Ra2Si in #225, (311) face, 9.7 Å film
functional: DFT-r2SCAN
work function: 1.96 eV

Ni5Cu7 in #25, neutral nickel monovacancy (VNi) (site 2 of 5), 48-atom cell, Ni-rich
functional: DFT-PBEsol
defect formation energy: 1.32 eV

CuF3 in #167, cadmium replacing copper (CdCu), 1 in 8
functional: DFT-PBEsol
substitution energy: -0.83 eV

MgV2O4 in #141, tantalum replacing vanadium (Ta_V), 1 in 8
functional: r2SCAN+D3(BJ)-ATM
density of states within about 0.4 eV of the Fermi level: 0.314 states/eV per atom
spin polarisation near the Fermi level: 21.87 %
net spin moment of the cell: 2.538 μB
largest spin moment on one atom: 2.010 μB

Cr2Ag2SbS6 in #12, (010) face, 16.1 Å film
functional: DFT-PBEsol
largest spin moment on one atom: 2.513 μB

ordered Hf0.5Ti0.5S1.5Se0.5 in #2, zirconium replacing hafnium (ZrHf) (site 1 of 2), 1 in 4
functional: HSE06+D3(BJ)
remark: doubtful: the cells may differ in a second way, such as a distortion that only some of them made, so their differences needn't come from the stated change
calculated widest gap near the Fermi level: 0.740 eV
calculated gap between filled and empty levels: 0.740 eV

ordered Mg0.5Zn0.5Te in #6
functional: DFT-r2SCAN
energy of formation: -0.79 eV per atom

HfTaV2S8 in #10
functional: r2SCAN+D3(BJ)
density of states within about 0.4 eV of the Fermi level: 0.390 states/eV per atom
spin polarisation near the Fermi level: 81.93 %
largest spin moment on one atom: 1.437 μB

stannite Cu2ZnSiTe4, mercury replacing zinc (HgZn), 1 in 4
functional: DFT-r2SCAN
substitution energy: 0.70 eV

Zr2Ti5NiSi8 in #6, neutral zirconium monovacancy (VZr) (5-fold site), 32-atom cell
functional: DFT-PBEsol
density of states within about 0.4 eV of the Fermi level: 0.582 states/eV per atom

ordered Sc0.25In0.5Al0.25N in #82, (100) face, 4.8 Å film
functional: MS0
electron affinity: 3.60 eV

CaPd2Sn in #59, neutral palladium-on-tin antisite defect (PdSn), 32-atom cell
functional: DFT-PBEsol
density of states within about 0.4 eV of the Fermi level: 0.429 states/eV per atom

ScGe2TaO8 in #119, neutral hydrogen in an interstitial position (H_i), 24-atom cell
functional: DFT-PBEsol
net spin moment of the cell: 0.926 μB

RbMgIrCl6 in P312, neutral Rb interstitial, 27-atom cell
functional: B1WC
calculated widest gap near the Fermi level: 2.536 eV
net spin moment of the cell: 1 μB
largest spin moment on one atom: 0.228 μB

Sc2C in P-3m1, (11-20) surface, 8.2 Å film
functional: MACE-MPA-0 (machine-learned potential)
surface energy: 1.54 J/m²

GaAlSTeSe in #1
functional: B3LYP
calculated band gap: 3.25 eV

PdIn2 in #140, (100) face, 9.8 Å film
functional: DFT-PBEsol
surface energy: 0.95 J/m²

Ru2Rh3Co5 in #156, nickel replacing ruthenium (NiRu) (site 2 of 2), 25% Ni
functional: DFT-r2SCAN
density of states within about 0.4 eV of the Fermi level: 0.986 states/eV per atom
spin polarisation near the Fermi level: -25.57 %
net spin moment of the cell: 23.72 μB
largest spin moment on one atom: 2.144 μB

Ir2PtNiAl4 in P4mm, Zn substituting for Ir (8-fold site), 1 in 8
functional: MACE-MPA-0 (machine-learned potential)
substitution energy: 1.99 eV

CaLaAsSe in #160, (11-20) face, 10.7 Å film
functional: r2SCAN+SOC
remark: doubtful: it includes the strain energy of another functional's geometry
surface energy: 1.05 J/m²

MnNi2Zn in #139, (100) face, 3.7 Å film
functional: HSE12s
remark: doubtful: the cells may be in different spin or electronic states, so their differences needn't come from the stated change
density of states within about 0.2 eV of the Fermi level: 0.291 states/eV per atom
spin polarisation near the Fermi level: 18.99 %

Fr3CuAg2Sb2 in #12
functional: DFT-HSE06
density: 6.286 g/cm³
mean distance to the nearest neighbour: 3.140 Å
lattice constant a: 11.91 Å
lattice constant b: 6.861 Å
lattice constant c: 8.772 Å
β of the conventional cell: 118.6 °

YZn2Al2 in #69
functional: DFT-r2SCAN
density of states within about 0.4 eV of the Fermi level: 0.256 states/eV per atom

YbPdPb in #189, (10-10) face, 13.5 Å film
functional: DFT-r2SCAN
work function: 3.37 eV